CaAuAl2 (Cmcm), (010) surface; RPBE; Ead of N using RPBE -0.48 eV